Computed values

Formula  Space group  Case  Theory  Remark  Result
LiNbO3-type TaLiO<sub>3</sub>  -  Au-for-Li substitution  r²SCAN  this charge state isn't settled  distance from the Au atom to its nearest neighbour, O (charge +2) 2.15 Å; displacement of the Au atom from the lattice site (charge +2) 0.08 Å
inverse spinel SnZn<sub>2</sub>O<sub>4</sub>  P4<sub>1</sub>22, #91  interstitial Au atom  DD-RSH-CAM  the guest may have taken a host atom's site; this charge state isn't settled  distance from the Au atom to its nearest neighbour, O (charge +5) 1.95 Å; distance from the Au atom to its nearest neighbour, O (charge +4) 1.97 Å; distance from the Au atom to its nearest neighbour, O (charge +3) 1.98 Å